Calculated properties

Calculations on a single S atom adsorbed on Mg(0001) with RPBE (remark: not checked against measurements) yield an adatom binding energy relative to the free atom (negative = bound) of -4.926 eV.